DFT results

Compound	Space group	Method	Volume per atom [Å³/atom]
BaBi2O6	P-31m	DFT-PBEsol	17.3